DFT results

We ran DFT-r2SCAN on SnTi₂Sc [#63] and found that its elastic shear modulus is 54 GPa and its Young's modulus of elasticity is 135 GPa.
We ran DFT-r2SCAN on SnMg₂Gd [#123] and found that its elastic shear modulus is 41 GPa and its Young's modulus of elasticity is 99 GPa.
We ran r2SCAN+U on Ba16Co15TiO48 [P-1] and found that its elastic shear modulus is 29 GPa and its Young's modulus of elasticity is 79 GPa.
When Rh₁₂Er₂Ge₇ [#174] is calculated with DFT-r2SCAN, the elastic shear modulus is 72 GPa and the Young's modulus of elasticity is 191 GPa.
We ran DFT-r2SCAN on NiCoB [#69] and found that its elastic shear modulus is 124 GPa and its Young's modulus of elasticity is 323 GPa.
When Ir₃Si [#140] is calculated with DFT-r2SCAN, the elastic shear modulus is 121 GPa and the Young's modulus of elasticity is 324 GPa.
We ran r2SCAN+rVV10 on ordered HgTe₀.₅Se₀.₅ [#160] and found that its elastic shear modulus is 12 GPa and its Young's modulus of elasticity is 33 GPa.
We ran r2SCAN+rVV10 on CdSb₂S₄ [#12] and found that its elastic shear modulus is 12 GPa and its Young's modulus of elasticity is 32 GPa.
We ran DFT-r2SCAN on SnHgCuAgTe₄ [#82] and found that its elastic shear modulus is 17 GPa and its Young's modulus of elasticity is 44 GPa.
We ran DFT-r2SCAN on LuLiCl₄ [#13] and found that its elastic shear modulus is 11 GPa and its Young's modulus of elasticity is 28 GPa.
We ran DFT-r2SCAN on LaCu [Pnma] and found that its elastic shear modulus is 14 GPa and its Young's modulus of elasticity is 38 GPa.
We ran r2SCAN+rVV10 on Lu₂SI₂ [#166] and found that its elastic shear modulus is 14 GPa and its Young's modulus of elasticity is 37 GPa.